When CaMgSn2 in P4/mmm, tetragonal is calculated with PET-OMat-S (machine-learned potential), the VRH shear modulus G is 18.44 GPa, the E_VRH is 47.67 GPa, the elastic stiffness constant C11 is 59.34 GPa, the elastic stiffness constant C12 is 26.67 GPa, the elastic stiffness constant C13 is 26.54 GPa and the elastic stiffness constant C33 is 67.13 GPa.

We ran PET-OMAD-S (machine-learned potential) on 2H-Si0.5Ge0.5 and found that its VRH shear modulus G is 47.14 GPa, its E_VRH is 117.5 GPa and its relative total energy (R-3m phase taken as zero) is 4.83 meV atom⁻¹.

We ran PET-MAD-S 1.6+D3(BJ) (machine-learned potential) on HfSn3S7Se in P3m1 and found that its VRH shear modulus G is 21.13 GPa, its E_VRH is 53.17 GPa, its elastic stiffness constant C11 is 128.5 GPa, its elastic stiffness constant C12 is 39.86 GPa, its elastic stiffness constant C13 is 11.16 GPa and its elastic stiffness constant C33 is 31.88 GPa.

We ran SevenNet-l3i5 (machine-learned potential) on Ti3V3C4Si2 in P3m1, trigonal and found that its VRH shear modulus G is 91.77 GPa, its E_VRH is 238.8 GPa, its elastic stiffness constant C11 is 311.7 GPa, its elastic stiffness constant C12 is 137.6 GPa, its elastic stiffness constant C13 is 144.7 GPa and its elastic stiffness constant C33 is 325.4 GPa.

We ran MACE-MPA-0 (machine-learned potential) on Ru5Pt3Ni2 in P2/m and found that its VRH shear modulus G is 126.1 GPa, its E_VRH is 328.9 GPa, its VRH Poisson's ratio is 0.304, its longitudinal sound speed in the polycrystalline material is 5.570 km/s, its transverse wave speed cT in a polycrystalline solid is 2.957 km/s and its elastic Debye temperature θD is 409.1 K.

When Ruddlesden-Popper strontium orthotitanate in I4/mmm, tetragonal is calculated with rigid-ion Morse (force field), the VRH shear modulus G is 57.97 GPa, the E_VRH is 149.5 GPa, the elastic stiffness constant C11 is 187.4 GPa, the elastic stiffness constant C12 is 76.23 GPa, the elastic stiffness constant C13 is 84.62 GPa and the elastic stiffness constant C33 is 198.6 GPa.

When CdSiN2 in P3m1, trigonal is calculated with PBE (remark: doubtful), the VRH shear modulus G is 61.25 GPa, the E_VRH is 159.5 GPa, the elastic stiffness constant C11 is 200.3 GPa, the elastic stiffness constant C12 is 87.14 GPa, the elastic stiffness constant C13 is 77.31 GPa and the elastic stiffness constant C33 is 352.9 GPa.

We ran PBE on CuAu-type In0.5Ga0.5As and found that its VRH shear modulus G is 30.93 GPa, its E_VRH is 77.83 GPa, its relative total energy (Amm2 phase taken as zero) is 2.90 meV atom⁻¹, its VRH Poisson's ratio is 0.258, its empirical Vickers hardness estimate is 4.670 GPa and its longitudinal sound speed in the polycrystalline material is 4.263 km/s.